At the mTASK level, the neutral point defect V$_\text{Al}$ (14-fold site) in Al$_{4}$IrNiRu$_{2}$ (#166) (periodic cell with 32 atoms) shows a DOS within ~0.4 eV of E$_{F}$ of 0.282 states/eV per atom.
At the optB88-vdW level, the neutral point defect Ca$_\text{Ga}$ (site 2 of 3) in Ca$_{2}$Cu$_{3}$Ga$_{4}$Zn (#115) (periodic cell with 30 atoms) shows a DOS within ~0.4 eV of E$_{F}$ of 0.429 states/eV per atom.